Simulation summary

- KNH2SeO3 (P21/c): r²SCAN+rVV10 shifted to the HSE06 gap index of refraction at 589 nm for light polarized 39° from the c-axis 1.62, principal refractive index at 589 nm (46° from a) 1.66, refractive index n_b at 589 nm 1.66
- SiP (R3m): r²SCAN+rVV10 shifted to the HSE06 gap n_o(589 nm) 3.37, refractive index along the c axis at 589 nm 3.12
- Ag3MnSc3S8 (R-3m): r²SCAN shifted to the HSE06 gap n_o(589 nm) 3.30, refractive index along the c axis at 589 nm 3.18
- Na2Al(OH)4Cl (P4/nmm): r²SCAN shifted to the HSE06 gap n_o(589 nm) 1.51, refractive index along the c axis at 589 nm 1.53